DFT results

According to MACE-MPA-0 (machine-learned potential), zinc-blende silver monoiodide has a shear modulus (Hill average) of 5.50 GPa, a Young's modulus (Hill average) of 15.38 GPa, an elastic constant C11 of 28.49 GPa, an elastic constant C12 of 23.05 GPa, an elastic constant C44 of 8.78 GPa and a highest zone-centre vibration of the computed cell of 105.2 cm⁻¹. Measurements on AgI (β, P63mc) find a shear modulus of 4.4 GPa and a Young's modulus of 12 GPa.
According to revPBE+D3(BJ), GaH3 (gallium(III) hydride) (Fd-3m, No. 227) has a shear modulus (Hill average) of 29.06 GPa, a Young's modulus (Hill average) of 66.66 GPa, an elastic constant C11 of 63.64 GPa, an elastic constant C12 of 15.38 GPa and an elastic constant C44 of 32.90 GPa.